{"formula": "MgZn5CdO7", "sg": "Cm", "xc": "PBEsol", "longitudinal speed of sound in a polycrystal [km/s]": 5.727, "transverse speed of sound in a polycrystal [km/s]": 2.556, "elastic Debye temperature [K]": 371.9}
{"formula": "V₆AgNi", "sg": "Pm3̄, cubic", "xc": "PET-OMat-S (machine-learned potential)", "longitudinal speed of sound in a polycrystal [km/s]": 6.089, "transverse speed of sound in a polycrystal [km/s]": 3.136, "elastic Debye temperature [K]": 438.1}
{"formula": "Y6Si3Te2S", "sg": "C2/m", "xc": "PBEsol", "longitudinal speed of sound in a polycrystal [km/s]": 5.065, "transverse speed of sound in a polycrystal [km/s]": 2.848, "elastic Debye temperature [K]": 323.9}
{"formula": "Cd₂Zn₄TeSSe₄", "sg": "P1, triclinic", "xc": "PBEsol", "longitudinal speed of sound in a polycrystal [km/s]": 4.064, "transverse speed of sound in a polycrystal [km/s]": 2.065, "elastic Debye temperature [K]": 237.4}
{"formula": "Mg2Cd2Zn2TeSe5", "sg": "Pm", "xc": "PBEsol", "longitudinal speed of sound in a polycrystal [km/s]": 3.867, "transverse speed of sound in a polycrystal [km/s]": 1.844, "elastic Debye temperature [K]": 207.0}
{"formula": "Mg2Si2P2SbAs", "sg": "P1", "xc": "PBEsol", "longitudinal speed of sound in a polycrystal [km/s]": 5.491, "transverse speed of sound in a polycrystal [km/s]": 2.838, "elastic Debye temperature [K]": 331.1}
{"formula": "Cs₄ZnAsP", "sg": "R3m, rhombohedral", "xc": "LDA", "longitudinal speed of sound in a polycrystal [km/s]": 2.510, "transverse speed of sound in a polycrystal [km/s]": 1.270, "elastic Debye temperature [K]": 123.7}
{"formula": "CsRbKBi", "sg": "F4̄3m, cubic", "xc": "PET-MAD-S 1.6+D3(BJ) (machine-learned potential)", "longitudinal speed of sound in a polycrystal [km/s]": 2.312, "transverse speed of sound in a polycrystal [km/s]": 1.340, "elastic Debye temperature [K]": 127.2}
{"formula": "NbTi₃C₂", "sg": "Pm, monoclinic", "xc": "PBEsol", "longitudinal speed of sound in a polycrystal [km/s]": 6.564, "transverse speed of sound in a polycrystal [km/s]": 3.124, "elastic Debye temperature [K]": 444.0}
{"formula": "CaPdCu", "sg": "Imma, orthorhombic", "xc": "PBEsol", "longitudinal speed of sound in a polycrystal [km/s]": 4.677, "transverse speed of sound in a polycrystal [km/s]": 2.441, "elastic Debye temperature [K]": 314.6}
{"formula": "InGaAl₄N₅As", "sg": "Cm, monoclinic", "xc": "PBEsol", "longitudinal speed of sound in a polycrystal [km/s]": 7.075, "transverse speed of sound in a polycrystal [km/s]": 3.739, "elastic Debye temperature [K]": 529.8}
{"formula": "ZnInAlSe₃S", "sg": "P1, triclinic", "xc": "PBEsol", "longitudinal speed of sound in a polycrystal [km/s]": 3.820, "transverse speed of sound in a polycrystal [km/s]": 2.168, "elastic Debye temperature [K]": 247.4}
{"formula": "Na₄Ag₂Br₃Cl₃", "sg": "Amm2, orthorhombic", "xc": "PBEsol", "longitudinal speed of sound in a polycrystal [km/s]": 3.486, "transverse speed of sound in a polycrystal [km/s]": 1.792, "elastic Debye temperature [K]": 210.1}
{"formula": "HfIn3N4", "sg": "Pm-3m", "xc": "PBEsol", "longitudinal speed of sound in a polycrystal [km/s]": 5.382, "transverse speed of sound in a polycrystal [km/s]": 2.685, "elastic Debye temperature [K]": 385.1}
{"formula": "ordered Li₃Sb₀.₇₅As₀.₂₅", "sg": "Pm3̄m, cubic", "xc": "PBEsol", "longitudinal speed of sound in a polycrystal [km/s]": 4.746, "transverse speed of sound in a polycrystal [km/s]": 2.981, "elastic Debye temperature [K]": 385.1}
{"formula": "Co₃IrGe₄", "sg": "Pm, monoclinic", "xc": "PBEsol", "longitudinal speed of sound in a polycrystal [km/s]": 5.262, "transverse speed of sound in a polycrystal [km/s]": 2.737, "elastic Debye temperature [K]": 384.9}